[PBEsol] ScCu2Si2 (I4/mmm, tetragonal): electron-phonon resistivity at room temperature along the direction of highest conductivity = 9.44 μΩ cm, ρ_max/ρ_min over crystal directions = 1.12, resistivity due to phonon scattering at 77 K, calculated with Ziman's formula = 1.11 μΩ cm, phonon-limited temperature coefficient of resistivity α (300 K) = 0.393 % per K, Drude relaxation time at room temperature = 25.1 fs, plasma frequency (PBEsol) = 4.46 eV
[r2SCAN] LaNiPb (I41md, tetragonal): enthalpy of formation = -0.45 eV/atom